DFT results

a free-standing (110) film of 5 cation layers cut from polar orthorhombic (Pmn21) HfO2, indexed on a 3.4 × 5.1 × 3.8 Å cell, with 2 × (O replaced by 2 F) on each face per 47 Å² cell by one-shot HSE06 on r2SCAN+rVV10 orbitals and geometries (remark: this method missed its lab check; the k-mesh can miss a band edge) -> IE from the bulk valence band edge (two-face mean) 9.41 eV
slab model of the orthorhombic Pca21 ZrO₂ (011) surface (free-standing, 8 cation layers), polar axis c, with 1 × (O added as a peroxide) on each face per 38 Å² cell, faces named by its polarization as cut by one-shot HSE06 on r2SCAN+rVV10 orbitals and geometries (remark: not checked against measurements; the film left that phase as it relaxed, and what it became depends on the search; the k-mesh can miss a band edge) -> ionization energy at the positive polar face 7.25 eV, IP on the negative side of the polarization 7.25 eV, E_ea (positively polarised face) 1.90 eV, depth of the conduction band minimum below the vacuum level of the negative polar face 1.91 eV, computed energy gap (counting any surface states) 5.35 eV
a free-standing (001) film of 3 cation layers cut from tetragonal (P42/nmc) Hf0.5Zr0.5O2, indexed on a 3.6 × 3.6 × 5.2 Å cell, Hf and Zr in alternate planes, bare by r2SCAN+rVV10 (remark: the same calculation in HSE06 missed its lab check; the k-mesh can miss a band edge) -> IE from the bulk valence band edge (two-face mean) 7.99 eV